Relaxed structures from a DFT study of C on Al's site in Ga3AlP4 (P-43m)

They can include metastable forms and reference structures, such as a clean host or a free molecule. Learned potentials proposed many of the starting structures, and made any amorphous part.

A periodic cell (Al5CGa18P24, net moment 1 μB), relaxed in DD-RSH-CAM:
48
Lattice="-5.4595 -5.4595 5.4595 -5.4595 5.4595 5.4595 -5.4595 0 -10.9189" pbc="T T T"
Ga -8.091 0.067 -8.255
P -9.47 -1.339 -6.842
P -6.855 1.472 -6.798
Al -10.915 -0.015 -5.458
Ga -8.2 -2.734 -5.399
Al -5.477 0.061 -5.449
Ga -8.283 2.836 -5.406
P -9.626 -4.137 -4.171
P -6.802 -1.334 -4.09
P -9.552 1.347 -4.091
P -12.297 -1.343 -4.015
Ga -10.87 2.841 -2.832
Ga -10.848 -2.736 -2.741
Ga -5.462 -2.718 -2.721
Ga -8.165 0.004 -2.702
Ga -2.704 -0.015 -2.702
Ga -13.716 0.057 -2.637
P -12.264 1.471 -1.408
P -9.564 4.167 -1.373
P -9.537 -1.344 -1.332
P -4.11 -1.344 -1.35
P -6.803 1.366 -1.328
Ga -8.153 -2.725 0.019
Al -10.92 0.056 -0.029
Ga -8.212 2.75 -0.019
Al -5.461 -0.015 0.067
P -6.824 4.109 1.338
P -9.526 -4.08 1.389
P -12.279 -1.304 1.367
P -9.549 1.371 1.373
P -4.109 1.396 1.409
P -6.78 -1.436 1.46
Ga -10.912 -2.714 2.736
Ga -8.189 -0.028 2.734
Ga -13.674 0.093 2.698
Ga -5.379 -2.823 2.844
Ga -5.503 2.773 2.765
P -9.478 -1.438 4.132
P -6.825 1.342 4.098
P -12.246 1.355 4.116
P -6.648 -4.382 4.27
P -4.39 4.275 4.265
C -5.713 5.214 5.208
Ga -8.152 2.771 5.426
Ga -8.079 -2.821 5.531
Al -10.861 -0.02 5.456
P -6.654 4.282 6.529
P -9.513 1.387 6.809

A periodic cell (Al5CGa18P24, charge -1), relaxed in DD-RSH-CAM:
48
Lattice="-5.4595 -5.4595 5.4595 -5.4595 5.4595 5.4595 -5.4595 0 -10.9189" pbc="T T T"
Ga -8.058 0.043 -8.27
P -9.459 -1.341 -6.837
P -6.848 1.492 -6.807
Al -10.911 -0.012 -5.457
Al -5.475 0.084 -5.464
Ga -8.185 -2.709 -5.359
Ga -8.295 2.863 -5.426
P -9.604 -4.088 -4.145
P -6.774 -1.304 -4.08
P -9.551 1.37 -4.089
P -12.291 -1.344 -4.01
Ga -10.893 2.867 -2.841
Ga -10.805 -2.706 -2.723
Ga -5.446 -2.706 -2.713
Ga -8.163 0.025 -2.706
Ga -2.707 0.005 -2.711
Ga -13.727 0.033 -2.601
P -12.27 1.483 -1.396
P -9.559 4.181 -1.383
P -4.091 -1.351 -1.347
P -9.517 -1.309 -1.304
P -6.801 1.377 -1.325
Ga -8.139 -2.711 0.034
Al -10.929 0.071 -0.018
Ga -8.219 2.761 -0.02
Al -5.448 -0.025 0.054
P -6.828 4.098 1.346
P -9.537 -4.064 1.373
P -12.293 -1.285 1.379
P -9.547 1.372 1.379
P -4.089 1.362 1.388
P -6.762 -1.429 1.471
Ga -10.914 -2.699 2.733
Ga -8.18 -0.026 2.745
Ga -13.671 0.151 2.708
Ga -5.473 2.747 2.744
Ga -5.384 -2.845 2.88
P -9.472 -1.438 4.142
P -6.822 1.347 4.1
P -12.224 1.368 4.135
P -4.445 4.251 4.248
P -6.658 -4.434 4.259
C -5.895 5.023 5.028
Ga -8.049 -2.843 5.524
Al -10.865 -0.036 5.476
Ga -8.168 2.743 5.463
P -6.672 4.256 6.482
P -9.532 1.352 6.833
